Calculated properties

According to transition-state theory on HSE06-D3(BJ)//r2SCAN+rVV10, the reaction [C6H6N]* + ZrCl4 → Cl* + [C6H6N]ZrCl3 at a full inhibitor layer of aniline (bound by aniline + OH* → C6H6N* + H2O; 4.2 per nm²) on amorphous HfO2 with 6.7 OH per 100 Å² of surface (surface cell area 1.19 nm², p = 10 Pa) (remark: not checked against measurements; one patch of a glass that a learned potential made; with estimated vibrations) has a log10 of the net rate per site in s⁻¹ at 150 °C, ignoring competing reactions of -8.9, a log10 of the net rate per site in s⁻¹ at 250 °C, ignoring competing reactions of -7.4 and a log10 of the net rate per site in s⁻¹ at 350 °C, ignoring competing reactions of -6.4.